Calculations on the (001) facet of rock-salt LaSb (film thickness 9.8 Å) with GGA-PBEsol (remark: doubtful) yield a D(E) averaged from about 0.2 eV below to about 0.2 eV above E<sub>F</sub> of 0.099 states/eV per atom.
With GGA-PBE, we obtain for Ge<sub>2</sub>MoSi<sub>2</sub>W [No. 12] a D(E) averaged from about 0.2 eV below to about 0.2 eV above E<sub>F</sub> of 0.173 states/eV per atom.
With GGA-PBEsol, we obtain for the (11-20) facet of CHfNTi [No. 160] (film thickness 9.5 Å) a D(E) averaged from about 0.2 eV below to about 0.2 eV above E<sub>F</sub> of 0.406 states/eV per atom.
Calculations on VNbCN [P3m1] with GGA-PBE yield a D(E) averaged from about 0.2 eV below to about 0.2 eV above E<sub>F</sub> of 0.673 states/eV per atom and a ⟨v<sub>F</sub>⟩ of 2.720 10⁵ m/s.
Calculations on a nanosheet of 1T-CrTe<sub>2</sub> (2 ML) with rev-vdW-DF2 yield a D(E) averaged from about 0.2 eV below to about 0.2 eV above E<sub>F</sub> of 0.615 states/eV per atom, a spin polarisation near the Fermi level of 49.64 % and a highest spin magnetic moment among all atomic sites of 2.682 Bohr magnetons.
With GGA-PBEsol, we obtain for the (010) facet of ordered PtGe<sub>0.5</sub>Si<sub>0.5</sub> [No. 11] (film thickness 3.6 Å) a D(E) averaged from about 0.2 eV below to about 0.2 eV above E<sub>F</sub> of 0.608 states/eV per atom.
Calculations on Bi<sub>2</sub>Pd [No. 139] with RPBE yield a D(E) averaged from about 0.2 eV below to about 0.2 eV above E<sub>F</sub> of 0.411 states/eV per atom and a ⟨v<sub>F</sub>⟩ of 8.885 10⁵ m/s.
Calculations on AsCeS [No. 129] with r²SCAN yield a D(E) averaged from about 0.2 eV below to about 0.2 eV above E<sub>F</sub> of 1.653 states/eV per atom, a spin polarisation near the Fermi level of 86.06 % and a highest spin magnetic moment among all atomic sites of 0.710 Bohr magnetons.